Calculated properties

KAu₅ in P6/mmm was studied in r2SCAN+rVV10, from the Fermi surface, where its mean plasma frequency equals 5.64 eV.